Calculated properties

With DD-PBE0 on HSE06 geometries, we obtain for S on N's site next to Zr on Al's site in wurtzite AlN (P63mc) (charge 0, spin 1, about C3v symmetry, nucleus: Al with 4 N at 1.89 to 1.92 Å, 4.38 Å from the atom with the most spin) (remark: the isotropic part lacks core polarization) a ²⁷Al Fermi contact coupling A_iso of -2.59 MHz and a b(²⁷Al) = (A∥ − A_iso)/2 of -0.12 MHz.
Calculations on a scandium atom occupying an aluminum lattice site in sapphire (aluminium oxide) (charge -1, spin 1/2, about C1 symmetry, nucleus: Al with 6 O at 1.84 to 2.00 Å, 2.84 Å from the atom with the most spin, mean of 2 alike) with PBEsol on HSE06 geometries (remark: the isotropic part lacks core polarization) yield a ²⁷Al Fermi contact coupling A_iso of 30.9 MHz and a b(²⁷Al) = (A∥ − A_iso)/2 of 0.38 MHz.